DFT results

formula & space group & case & functional & remark & result \\
\hline
amorphous GeO2 & - & one Ar atom, at one cell's bottleneck, in a ring of 11 Ge and 11 O atoms, centred 1.79 Å from the nearest atom of the undisturbed glass, closest contact Ar to O 2.65 Å & PBE0-D3(BJ) on r²SCAN+rVV10 geometries & not checked against measurements; a learned potential made the glass & permeation activation energy E$_P$ (maximum along the most favorable pathway through the glass, measured from the free gas) 1.66 eV; E$_a$ for diffusion (highest transition state on the easiest route through the glass vs. the most stable site) 1.80 eV \\
short-circuited TaN(111)/Hf$_{0.5}$Zr$_{0.5}$O$_2$(100)/TaN(111) heterostructure with Ta-terminated TaN and with Hf$_{0.5}$Zr$_{0.5}$O$_2$ in the tetragonal P42/nmc phase & - & 8 cation planes thick, ordered alloy, clamped to the polar phase's lattice, pseudocubic indices, fourfold axis in the plane along the polar phase's long axis, rock-salt TaN strained to fit the film, abrupt single-domain model & spin-polarized r²SCAN+rVV10 on geometries relaxed without spin & not checked against measurements; some inner layers became distorted; an electrode reconstructed; an electrode reconstructed in the reference capacitor & excess energy over the otherwise identical capacitor with a polar film 15 meV per formula unit \\
a single Al adatom at an A step (with a square microfacet) of Rh(111) & - & - & transition-state theory on PBEsol & the same calculation in r2SCAN+rVV10 missed its lab check on barriers; the prefactor is assumed, and may be tenfold off & push-out rate per path for descending the step at 25 °C 68000 s⁻¹; push-out rate per path for descending the step at 100 °C 2.5e+06 s⁻¹; push-out rate per path for descending the step at 250 °C 1.5e+08 s⁻¹; push-out rate per path for descending the step at 400 °C 1.4e+09 s⁻¹ \\
3C-SiC & - & Fe$_{\mathrm{Si}}$, defect charge +2, spin magnetic moment 2 μ$_B$ & DFT (PBEsol) & from a small supercell, whose images affect the defect strongly; one k-point may split these falsely by several percent & smallest eigenvalue of the on-site force-constant matrix of Fe 23.1 eV/Å²; on-site IFC of Fe (intermediate axis) 23.1 eV/Å²; maximum principal value of the onsite force-constant tensor Φ$_{ii}$ of the iron atom 23.4 eV/Å² \\
monoclinic ZrO2 & P21/c & Ta on Zr's site next to interstitial H, in its lowest form at each charge & DFT (r2SCAN) & not checked against measurements & ΔV$_{rel}$ (q = -1, E$_F$ = E$_V$) 0.3 Å³; V$_{rel}$ (q = -1, E$_F$ = CBM) 0.2 Å³ \\
ZrN & Fm-3m & Ar$_{\mathrm{i}}$, lowest-energy Ar defect, Ar replaces N by kick-out, CN = 4 N + 6 Zr, off-lattice displacement of host N & DFT (r2SCAN) & rough, from a coarse k-mesh & trace of the relaxation volume tensor 24.9 Å³ \\
CH$_3$ on the Al/Ni-terminated (110) surface of NiAl at an initial Al(CH$_3$) coverage of 3.2 nm⁻² & - & 0.94 nm² of surface per periodic cell & rev-vdW-DF2 & - & shortest adsorbate-to-substrate C–Al bond distance 2.10 Å; shortest adsorbate-to-substrate C–Ni bond distance 2.30 Å; largest C-H bond length inside the adsorbate 1.12 Å \\
C & Fd-3m & Sn on C's site next to a vacancy of C, in its lowest form at each charge & DD-r²SCAN & - & acceptor ionization energy (-1/0) 2.43 eV; dε(0/-1)/dP, referenced to the VBM 3 meV/GPa; pressure coefficient of the depth of the (0/-1) charge transition level below the conduction band edge 3 meV/GPa \\
Al(EtCp)(CH3)2 adsorbed on Al/Ru-terminated RuAl(110) & - & - & detailed balance with unit sticking on rev-vdW-DF2 & this method missed its lab check on binding energies; an adsorbate's ring lies on the surface, and has nearly left its metal & log₁₀ of the desorption rate coefficient in s⁻¹ at 200 °C -12.6; log₁₀ of the desorption rate coefficient in s⁻¹ at 300 °C -6.7; log₁₀ of the desorption rate coefficient in s⁻¹ at 400 °C -2.6 \\
amorphous In-Ga oxide (In:Ga = 1:5) & - & O atom (bonded to 3 Ga at 1.83 to 2.00 Å), defect-free, quenched sample 7 & LAK on r²SCAN geometries & such values missed their lab check; a learned potential made the glass & C_Q(¹⁷O) 4.42 MHz \\
HfSiO4 & I41/amd & P on Si's site next to P on Si's site, in its lowest form at each charge & hybrid DFT (HSE06) & the pair may not be bound; not checked against measurements & (+2/0) charge transition level above the VBM at -1.5% hydrostatic volume change 5.532 eV; (+2/0) charge transition level above the VBM at +1.5% hydrostatic volume change 5.414 eV; Fermi level above E$_V$ at which the stable charge state changes between +2 and 0, with -2% biaxial strain in the (001) plane 5.475 eV; Fermi level above E$_V$ at which the stable charge state changes between +2 and 0, with +2% biaxial strain in the (001) plane 5.462 eV; (+2/0) charge transition level above the VBM at -1% strain under uniaxial stress along [100], most favorable defect orientation 5.473 eV; (+2/0) charge transition level above the VBM at +1% strain under uniaxial stress along [100], most favorable defect orientation 5.475 eV \\
monoclinic ZrO$_2$, space group P21/c, with Sc on 12.5% and Mo on 6.25% of cation sites & - & fully relaxed, single Zr$_{26}$Sc$_4$Mo$_2$O$_{64}$ SQS & hybrid DFT (HSE06) & not checked against measurements & shortest pseudocubic lattice parameter 5.127 Å; length of the middle pseudocubic axis 5.175 Å; length of the longest pseudocubic cell edge 5.312 Å \\